Crystal, Space group, Case, Theory, Remark, Result
gallium phosphide, "F-43m, #216", "Si substituting for P at the (111) coherent twin boundary, a rotation twin, charge -1", HSE06 on r2SCAN geometries (VASP), not checked against measurements; uncertain by about 0.005 eV from the potential step across the fault, "dopant segregation energy at the site closest to the fault plane, taken from the side of the polar fault with the lower dopant energy, negative values meaning segregation is favored 0.007 eV; minimum segregation energy over sites near the planar fault, for the side of the polar fault on which the defect has the lower energy, negative if bound to the fault -0.001 eV"
germanium, "Fd-3m, #227", "Al substituting for Ge at the (111) coherent twin boundary, charge -1", PBEsol on rescaled r2SCAN geometries (VASP), not checked against measurements, "E_seg at the site nearest the fault plane, negative for binding 0.008 eV; minimum segregation energy among sites near the fault, negative if attractive -0.003 eV"
Rh, Fm-3m, Zn on Rh's site at the top of the slip by 1/6[11-2] on (111), RPBE on r2SCAN geometries, not checked against measurements, "E_seg at the site nearest the fault plane, negative for binding -0.107 eV"
aluminum antimonide, "F-43m, #216", "Cd_Al at the (111) intrinsic stacking fault, charge -1", HSE06 on r2SCAN geometries (VASP), not checked against measurements; uncertain by about 0.005 eV from the potential step across the fault, "dopant segregation energy at the site closest to the fault plane, taken from the side of the polar fault with the lower dopant energy, negative values meaning segregation is favored -0.017 eV"
GaN, P63mc, "Bi on N's site at the extrinsic stacking fault on (0001), charge 0", r2SCAN meta-GGA, not checked against measurements, "E_seg at the site nearest the fault plane, negative for binding -0.088 eV; minimum segregation energy among sites near the fault, negative if attractive -0.130 eV; Δγ per 1% of sites (dilute random solution estimate) -3.6 mJ/m²"
Cu in place of one Co atom 0.9 Å below the Co/Si-terminated CoSi(100) surface, -, -, BEEF-vdW on rescaled rev-vdW-DF2 geometries, the same calculation in rev-vdW-DF2 missed its lab check on pure metals, energy of the impurity at this site relative to the same kind of site 4.3 Å deep (negative means more stable here) -0.37 eV
Ru, Fm-3m, Ru vacancy at the intrinsic stacking fault on (111), PBEsol on rescaled r2SCAN geometries (VASP), not checked against measurements, "E_seg at the site nearest the fault plane, negative for binding 0.044 eV; minimum segregation energy among sites near the fault, negative if attractive -0.088 eV"
indium arsenide, "F-43m, #216", "Be substituting for In at the (111) coherent twin boundary, a rotation twin, charge -1", r2SCAN meta-GGA, not checked against measurements, "dopant segregation energy at the site closest to the fault plane, taken from the side of the polar fault with the lower dopant energy, negative values meaning segregation is favored 0.038 eV; minimum segregation energy over sites near the planar fault, for the side of the polar fault on which the defect has the lower energy, negative if bound to the fault 0.001 eV"
Cu, Fm-3m, S on Cu's site at the top of the slip by 1/2[1-10] on (110), r2SCAN meta-GGA, not checked against measurements, "E_seg at the site nearest the fault plane, negative for binding -0.808 eV"
cadmium telluride, "F-43m, #216", "Be_Cd at the (111) intrinsic stacking fault, charge 0", PBEsol on r2SCAN geometries, not checked against measurements, "E_seg at the site nearest the fault plane, negative for binding 0.018 eV; minimum segregation energy among sites near the fault, negative if attractive 0.000 eV"
niobium, "Im-3m, #229", niobium vacancy at the unstable stacking fault (USF) on (110) for a slip vector of 1/2[1-11], RPBE on r2SCAN geometries, not checked against measurements, "E_seg at the site nearest the fault plane, negative for binding -0.624 eV"
aluminum nitride, "P6₃mc, #186", "Zn substituting for Al at a prismatic stacking fault (PSF) on (11-20), with a shift of 1/2[1-101], charge -1", r2SCAN meta-GGA, not checked against measurements, "E_seg at the site nearest the fault plane, negative for binding -0.274 eV"
indium nitride, "P6₃mc, #186", "zinc on the indium site at the (10-10) inversion domain boundary (IDB*), charge -1", PBEsol on r2SCAN geometries, not checked against measurements, "E_seg at the site nearest the fault plane, negative for binding -0.050 eV"
Au, Fm-3m, interstitial H at the intrinsic stacking fault on (111), r2SCAN (VASP), not checked against measurements, "segregation energy for the most stable site in the planar fault, with negative values meaning binding -0.034 eV"
Si, Fd-3m, "Sb on Si's site at the coherent twin boundary on (111), charge 0, with its carrier, as in a heavily doped crystal", PBEsol on rescaled r2SCAN geometries (VASP), not checked against measurements, "E_seg at the site nearest the fault plane, negative for binding -0.045 eV"
silicon carbide, "F-43m, #216", "H interstitial at the (111) ISF, charge +1", PBEsol on rescaled r2SCAN geometries (VASP), not checked against measurements; uncertain by about 0.01 eV from the potential step across the fault, "minimum segregation energy over sites in the planar fault, for the side of the polar fault on which the defect has the lower energy, negative if bound to the fault 0.031 eV; minimum segregation energy over sites near the planar fault, for the side of the polar fault on which the defect has the lower energy, negative if bound to the fault 0.002 eV"
one Zn atom filling a single Ir vacancy 0.6 Å beneath the Si-terminated (011) facet of IrSi, -, axes b < a < c, rev-vdW-DF2, "this method missed its lab check on pure metals; reference state: a whole plane shifted sideways, so it may depend on the slab's size", energy of the impurity at this site relative to the same kind of site 3.5 Å deep (negative means more stable here) -0.25 eV
aluminum, "Fm-3m, #225", Al-site Re at the energy barrier top for 1/6[11-2] shear on (111), RPBE on r2SCAN geometries, not checked against measurements; the reference site may not be converged, "E_seg at the site nearest the fault plane, negative for binding 0.228 eV; minimum segregation energy among sites near the fault, negative if attractive -0.042 eV"
gallium arsenide, "F-43m, #216", "H interstitial at a (110) APB, after sliding sideways from the ideal structure, charge +1", HSE06 on r2SCAN geometries (VASP), not checked against measurements, "segregation energy for the most stable site in the planar fault, with negative values meaning binding -0.784 eV"
ZnO, P63mc, "Sb on O's site at the I1 stacking fault on (0001), charge -1", r2SCAN meta-GGA, not checked against measurements, "dopant segregation energy at the site closest to the fault plane, taken from the side of the polar fault with the lower dopant energy, negative values meaning segregation is favored -0.057 eV; minimum segregation energy over sites near the planar fault, for the side of the polar fault on which the defect has the lower energy, negative if bound to the fault -0.082 eV"
GaSb, F-43m, "interstitial Li at the antiphase boundary on (110), charge +1", PBEsol on rescaled r2SCAN geometries (VASP), not checked against measurements, "segregation energy for the most stable site in the planar fault, with negative values meaning binding 0.015 eV; minimum segregation energy among sites near the fault, negative if attractive -0.042 eV"
platinum, "Fm-3m, #225", Li_Pt at the (111) intrinsic stacking fault, RPBE on r2SCAN geometries, not checked against measurements, "E_seg at the site nearest the fault plane, negative for binding 0.025 eV; minimum segregation energy among sites near the fault, negative if attractive -0.043 eV"
tungsten, "Im-3m, #229", W-site Ti at the energy barrier top for 1/2[11-1] shear on (112), RPBE on r2SCAN geometries, not checked against measurements, "E_seg at the site nearest the fault plane, negative for binding 0.087 eV"
InP, F-43m, "interstitial Cu at the antiphase boundary on (110), after sliding sideways from the ideal structure, charge +1", PBEsol on r2SCAN geometries, not checked against measurements; the reference site may not be converged, "segregation energy for the most stable site in the planar fault, with negative values meaning binding -0.010 eV; minimum segregation energy among sites near the fault, negative if attractive -0.003 eV"
Ag, Fm-3m, Ni on Ag's site at the intrinsic stacking fault on (111), RPBE on r2SCAN geometries, not checked against measurements, "E_seg at the site nearest the fault plane, negative for binding 0.021 eV; minimum segregation energy among sites near the fault, negative if attractive 0.001 eV"
ruthenium aluminide, "Pm-3m, #221", "substitutional Nb on the Ru sublattice at an anti-phase boundary on (110), with a shift of 1/2[1-11], after sliding sideways from the ideal structure", PBEsol on r2SCAN geometries, not checked against measurements; the reference site may not be converged, "E_seg at the site nearest the fault plane, negative for binding -0.188 eV"
carbon, "Fd-3m, #227", "Sc substituting for C at the (111) coherent twin boundary, charge -1", r2SCAN meta-GGA, not checked against measurements, "E_seg at the site nearest the fault plane, negative for binding -0.169 eV; minimum segregation energy among sites near the fault, negative if attractive -0.779 eV"
one As atom filling a single Nb vacancy 1.2 Å beneath the Si-terminated (10-12) facet of NbSi₂, -, As relaxes off the site, r2SCAN+rVV10 on rescaled rev-vdW-DF2 geometries, "the same calculation in rev-vdW-DF2 missed its lab check on pure metals; metastable, as a structure with a displaced host atom lies lower; reference state: metastable, as a structure with a displaced host atom lies lower", energy of the impurity at this site relative to the same kind of site 4.1 Å deep (negative means more stable here) -2.02 eV
Mo, Im-3m, interstitial He at the coherent twin boundary on (112), PBEsol on r2SCAN geometries, not checked against measurements; may not be converged with the cell's size, "segregation energy for the most stable site in the planar fault, with negative values meaning binding -0.793 eV"
substitutional Mn at a site 2.2 Å below the Ta(110) surface, -, -, r2SCAN+rVV10 on rescaled rev-vdW-DF2 geometries, the same calculation in rev-vdW-DF2 missed its lab check on pure metals; a lower magnetic state may have been missed; reference state: a lower magnetic state may have been missed, energy of the impurity at this site relative to the same kind of site 4.6 Å deep (negative means more stable here) 0.08 eV
cadmium sulfide, "P6₃mc, #186", "substitutional Ag solute on the Cd site at the (0001) deformation fault (I2), charge -1", PBEsol on r2SCAN geometries, not checked against measurements, "dopant segregation energy at the site closest to the fault plane, taken from the side of the polar fault with the lower dopant energy, negative values meaning segregation is favored 0.021 eV; minimum segregation energy over sites near the planar fault, for the side of the polar fault on which the defect has the lower energy, negative if bound to the fault -0.001 eV"
RhAl, Pm-3m, "Nb on Rh's site at the antiphase boundary on (110), with a shift of 1/2[1-11], after sliding sideways from the ideal structure", r2SCAN meta-GGA, not checked against measurements; the guest's magnetic state differs between sites, "E_seg at the site nearest the fault plane, negative for binding -0.635 eV"